DFT results

compound & symmetry & functional & bulk modulus [GPa] \\
\hline
Nd11Ru4In9 & Cmmm & DFT-r2SCAN & 63 \\
BaCu(PO4)F & P2_12_12_1 & r2SCAN+U & 85 \\
Sb4O5Cl2 & P2_1/c & r2SCAN+rVV10 & 38 \\
HfTi2C & Cmmm & DFT-r2SCAN & 140 \\
MnFeAl2 & P4/mmm & DFT-r2SCAN & 120 \\
La2In3Ge3 & Pmmm & DFT-r2SCAN & 63 \\
Y5SnTe4 & I4/m & r2SCAN+rVV10 & 65 \\
Ru2FeSn & Fm-3m & DFT-r2SCAN & 219 \\